Simulation summary

compound  symmetry  theory  result
UAc<sub>3</sub>K<sub>4</sub>S<sub>8</sub>  R-3m  r2SCAN+rVV10  nearest neighbours (U–S) 2.88 Å; nearest neighbours (Ac–S) 2.98 Å; nearest neighbours (K–S) 3.23 Å
InZnGdTe<sub>3</sub>  Cmcm  r2SCAN+rVV10  nearest neighbours (Zn–Te) 2.65 Å; nearest neighbours (Gd–Te) 3.10 Å; nearest neighbours (In–Te) 3.42 Å
Zn<sub>2</sub>TlRbCl<sub>8</sub>  P-1  r2SCAN+rVV10  nearest neighbours (Zn–Cl) 2.22 Å; nearest neighbours (Tl–Cl) 2.37 Å; nearest neighbours (Rb–Cl) 3.32 Å
Bi<sub>3</sub>Rh<sub>4</sub>La<sub>2</sub>  Cmce  r2SCAN meta-GGA  nearest neighbours (Rh–Bi) 2.75 Å; nearest neighbours (La–Rh) 2.90 Å